First-principles data

[GGA-PBEsol] O3-NaCoO2, -2% biaxial strain in the (0001) plane: V/N = 9.1 Å^3/atom
[BEEF-vdW] CaSn3Se4 (space group Pm-3m, No. 221): V/N = 28.6 Å^3/atom
[r2SCAN meta-GGA] TiGe (space group P21/m): V/N = 16.0 Å^3/atom
[GGA-PBEsol] CsCl-type PdIn, +1.5% uniaxial strain along [111]: V/N = 17.2 Å^3/atom
[r2SCAN+SOC] HfTa2Al4 (space group I4/mmm, No. 139): V/N = 17.2 Å^3/atom
[r2SCAN meta-GGA] PtCu2Ga (space group P4/mmm, No. 123): V/N = 13.1 Å^3/atom
[r2SCAN meta-GGA] ordered Sc0.5Al0.5N (space group P4/mmm, No. 123): V/N = 10.1 Å^3/atom
[r2SCAN meta-GGA] ScZr5 (space group P-62m): V/N = 23.6 Å^3/atom